Computed values

crystal & space group & theory & remark & ΔHf [eV/atom] \\
\hline
tetragonal ordered ZnSn0.5Ge0.5As2 & #82 & r2SCAN+D3(BJ) & - & -0.23 \\
orthorhombic LaGaO3 & #74 & AM05 & doubtful: it includes the strain energy of another functional's geometry & -2.72 \\